We ran r2SCAN+rVV10 on Sn3F8 in P21/c and found that its elastic tensor component C<sub>44</sub> is 21.7 GPa, its elastic tensor component C<sub>55</sub> is 17.8 GPa, its elastic tensor component C<sub>66</sub> is 21.5 GPa, its elastic tensor component C<sub>15</sub> is -3.3 GPa, its elastic tensor component C<sub>25</sub> is -3.5 GPa and its elastic tensor component C<sub>35</sub> is -12.8 GPa. When SrCuGa<sub>2</sub> in Cmcm, orthorhombic is calculated with r2SCAN, the first-neighbor distance r(Cu–Ga) is 2.49 Å and the first-neighbor distance r(Sr–Cu) is 3.20 Å. When CeAsO<sub>3</sub> in P2<sub>1</sub>/m, monoclinic is calculated with r2SCAN+U, the V<sub>zz</sub> at the As nucleus is -26.7 ×10²¹ V/m², the η of the EFG at As is 0.10, the modulus of the arsenic nuclear quadrupole coupling e²Qq/h is 201 MHz and the highest pure quadrupole resonance frequency of arsenic is 101 MHz. When La8InGa2 in Immm is calculated with r2SCAN, the lightness in the CIE L*a*b* color space is 85, the CIELAB a* is 0.00, the CIE b* is 1 and the metric chroma C*<sub>ab</sub> is 1. We ran r2SCAN on ScCu<sub>5</sub>Sn<sub>2</sub> in P4/mmm, tetragonal and found that its reflectance at 450 nm is 55 %, its reflectance at 550 nm is 60 %, its reflectance at 633 nm is 61 % and its reflectance at 650 nm is 62 %. When LaMgSi in P4/nmm, tetragonal is calculated with r2SCAN, the ρλ along the worst axis is 64.9 ×10⁻¹⁶ Ω m² and the spin polarization of the current is 30 %. When ScTaGe in P4/nmm, tetragonal is calculated with r2SCAN, the average QTAIM atomic volume of Sc is 12.2 Å^3, the average QTAIM atomic volume of Ta is 17.8 Å^3 and the average QTAIM atomic volume of Ge is 26.9 Å^3. We ran r2SCAN+rVV10 on C<sub>4</sub>H<sub>10</sub>Cl<sub>4</sub>S<sub>2</sub>Te in P2<sub>1</sub>, monoclinic and found that its C 2p orbital occupancy per atom is 3.4, its H 1s orbital occupancy per atom is 0.6, its band center ε_1s − E<sub>VBM</sub> of occupied H states is -5.41 eV, its Te 5s orbital occupancy per atom is 2.0, its band center ε_5s − E<sub>VBM</sub> of occupied Te states is -10.80 eV and its Te 5p orbital occupancy per atom is 2.7.